DFT results

Formula	Symmetry	Case	Theory	(001)[100] ideal shear strength [GPa]	Shear strain at maximum shear stress [%]
LaNdAl2O6	I-42m	plane: (0 0 1), along: 1 0 0	r²SCAN	35.6	30
LaPrAl2O6	I-42m, #121	plane: (0 0 1), along: 1 0 0	r²SCAN	35.4	35